Ru5B2P [No. 140] | DFT (r2SCAN) | crystallographic density D_x 10.24 g/cm3 | energy relative to competing phases 143 meV per atom | cohesive energy (E_coh) 6.12 eV atom⁻¹ | electronic density of states at the Fermi level N(E_F) 0.79 per eV per atom
CrRe2O6 [No. 136] | DFT (r2SCAN) | crystallographic density D_x 9.22 g/cm3 | energy relative to competing phases 40 meV per atom | cohesive energy (E_coh) 5.81 eV atom⁻¹ | electronic density of states at the Fermi level N(E_F) 0.15 per eV per atom